DFT results

cubic BNbO4 (F-43m, No. 216), point defect P_O, 1 in 16 | r2SCAN | substitution energy 5.82 eV
rhombohedral BaPd2Al (R-3m, No. 166), point defect Ga_Al, 1 in 8 | HSE06 (remark: doubtful: it includes the strain energy of another functional's geometry) | substitution energy 0.12 eV
orthorhombic Y2AgCu4Ga3 (C222, No. 21), point defect Si_Ga (4-fold site), 1 in 9 | PBEsol | substitution energy -0.09 eV
tetragonal ZrCuGe (I4/mmm, No. 139), point defect In_Ge, 1 in 10 | r2SCAN | substitution energy 1.59 eV
GaAl3N2P2 (P3m1), In substituting for Ga, 1 in 4 | HSE06 (remark: doubtful: it includes the strain energy of another functional's geometry) | substitution energy 0.56 eV
tetragonal Cu2ZnAlTe4 (I-42m, No. 121), point defect Cl_Te, 1 in 16 | MACE-MPA-0 (machine-learned potential) | substitution energy -1.11 eV
Ti2Ni (Fd-3m), Ag substituting for Ti (6-fold site), 1 in 16 | SevenNet-l3i5 (machine-learned potential) | substitution energy 0.86 eV
wurtzite-stannite Cu2MnSiSe4, point defect Bi_Si, 1 in 4 | r2SCAN | substitution energy 1.43 eV
rutile-type iridium oxide, point defect Pd_Ir, 1 in 8 | rMS-RPBEl (remark: doubtful: it includes the strain energy of another functional's geometry) | substitution energy 0.76 eV
monoclinic Pb4SnS3Se2 (Cm, No. 8), point defect P_Se (next to 6 Pb), 1 in 6 | r2SCAN-L (remark: doubtful: it includes the strain energy of another functional's geometry) | substitution energy 1.84 eV
ZrNiGa (P-62m), Y substituting for Zr, 1 in 9 | r2SCAN | substitution energy 0.20 eV
Ga7P2As3Sb2 (P1), Cd substituting for Ga (site 7 of 7), 1 in 14 | r2SCAN | substitution energy 0.83 eV
Nb2AlC MAX phase, point defect Li_Al, 1 in 8 | r2SCAN (remark: doubtful) | substitution energy 1.69 eV
monoclinic AgZn2GaSe4 (Pm, No. 6), point defect S_Se (next to 1 Ga and 3 Zn), 1 in 16 | mBEEF (remark: doubtful: it includes the strain energy of another functional's geometry) | substitution energy -0.09 eV
cubic PtAg3 (Pm-3m, No. 221), point defect Re_Ag, 1 in 24 | HSE06 (remark: doubtful: it includes the strain energy of another functional's geometry) | substitution energy 2.38 eV
Ba6Ga5N (R-3c), Sn substituting for Ga (4-fold site), 1 in 10 | r2SCAN-L (remark: doubtful: it includes the strain energy of another functional's geometry) | substitution energy -0.31 eV